Calculated properties

With r²SCAN, we obtain for Ca2PtRuO6 in C2/m a bulk modulus B of 187 GPa.
Calculations on BaMgGeSe4 in P2_1/m with r2SCAN+rVV10 yield a number of 5p electrons per barium atom in filled states of 6.0, a DOS-weighted average of E − E_VBM over occupied Ba 5p states of -13.14 eV, a number of 4s electrons per germanium atom in filled states of 1.3, a DOS-weighted average of E − E_VBM over occupied Ge 4s states of -9.90 eV, a number of 4p electrons per germanium atom in filled states of 2.3 and a number of 4p electrons per selenium atom in filled states of 4.9.
Calculations on Sr2Y3Sn4 in P2_1/c with r²SCAN yield an elastic shear modulus of 34.9 GPa, a Young's modulus of 85.6 GPa, a lateral contraction ratio ν of 0.23, a D_calc of 5.47 g cm⁻³, a B of 52.0 GPa and a universal anisotropy index (5G_V/GR + KV/KR − 6) of 0.18.
With r²SCAN, we obtain for Pt2HfSn in Cmcm a σ_abs/V for a small spherical nanoparticle in water at λ = 400–700 nm of 13 μm²/μm³ and a σ_abs/V for a small spherical nanoparticle in water at λ = 700–1350 nm of 5.3 μm²/μm³.